Calculated properties

Q: What does PET-MAD-S 1.6 (machine-learned potential) give for CaMg3Ti4N8 (space group P1) (remark: without LO-TO splitting)?
A: The highest-frequency Γ mode without LO–TO splitting is 800 cm⁻¹.

Q: What does LDA (VWN) give for Zr4O4TeS3 (space group I4mm)?
A: The theoretical minimum direct energy gap is 0.882 eV.

Q: What does rVV10 give for C5H5ClIP (space group P2_1/m)?
A: The atomic volume is 15.8 A^3/atom.

Q: What does DFT-HSE06 give for V3Nb2Al (space group P4/mmm)?
A: The formation energy per atom is -0.07 eV/atom.

Q: What does DFT-PBEsol give for MgCd4O5 (space group I4/m) (+2% [100] uniaxial strain)?
A: The theoretical energy band gap is 0.00 eV.

Q: What does DFT-PBEsol give for CsKNa2Mg4P4 (space group I4mm)?
A: The formation energy per atom is -0.60 eV/atom.

Q: What does PET-OMAD-S (machine-learned potential) give for Mg2Zn2CdSe4Te (space group Cm) (Cm-type order, 50% pairs of dissimilar atoms)?
A: The formation energy per atom is -0.76 eV/atom.

Task: estimate the DFT-PBEsol result for Hf2Zr2CrN5 (space group Immm) (AFM, alternating (001) planes).
Answer: crystallographic density D_x 9.917 g/cc and avg. NN distance r_NN 2.192 Å

Q: What does optB88-vdW give for Mo4Au (space group Fmmm) (remark: doubtful: it includes the strain energy of another functional's geometry)?
A: The formation energy per atom is 0.12 eV/atom.

Task: estimate the DFT-PBEsol result for HgZnSeTe (space group Cc).
Answer: ⟨d_NN⟩ (Hg site, 4-fold coordination) 2.738 Å

Task: estimate the SevenNet-l3i5 (machine-learned potential) result for K2Sb2SSe3 (space group P1).
Answer: minimum optical phonon frequency ω_min at the Γ point (imaginary modes negative) 30.75 cm⁻¹

Task: estimate the DFT-PBEsol result for PbZn4SSe4 (space group R3m).
Answer: density of states within about 0.2 eV of the Fermi energy 0.124 states/eV per atom

Q: What does AM05 give for Sc4NiAu2Ga (space group R-3m)?
A: The density of states within about 0.2 eV of the Fermi energy is 0.713 states/eV per atom.

Q: What does DFT-HSE06 give for Ca2LaYCu2Se6 (space group Pm)?
A: The crystallographic density D_x is 5.012 g/cc, the avg. NN distance r_NN is 2.720 Å, the a-axis lattice constant is 8.442 Å, the b is 4.051 Å, the c is 8.981 Å and the conventional unit cell angle β is 101.3 °.

Task: estimate the r2SCAN+rVV10 result for Mg4Bi2O (space group I4/mmm) (remark: doubtful: it includes the strain energy of another functional's geometry).
Answer: formation energy per atom -1.00 eV/atom

Task: estimate the DFT (LDA) result for CdZn7 (space group Fm-3m).
Answer: atomic volume 14.0 A^3/atom